First-principles data

Measurements on WN (P-6m2) find a = 2.893, c = 2.826 Å (hexagonal, WC type (Bh), possibly oxygen-containing) and a density of 15940 kg/m³ (hexagonal).
Q: What does PBEsol give for delta-WN in P-6m2?
A: The a-axis length is 2.843 Å, the lattice constant c is 2.886 Å, the ρ$_{calc}$ is 16.27 g/cm^3 and the mean nearest-neighbour distance is 2.185 Å.

Q: What does PBEsol give for ordered AgTa$_{0.5}$Nb$_{0.5}$O$_{3}$ in Fm$\bar{3}$m, cubic?
A: The V/N is 12.3 Å3/atom.

Task: estimate the PBE result for SnCSi$_{2}$O$_{8}$ in C2, monoclinic (P = 2 GPa) (remark: doubtful).
Answer: directionally averaged hole effective mass (harmonic mean) 3.369 mₑ

Task: estimate the PBEsol result for Li$_{2}$Co$_{3}$TaO$_{8}$ in R$\bar{3}$m, rhombohedral.
Answer: calculated minimum direct energy gap 0.796 eV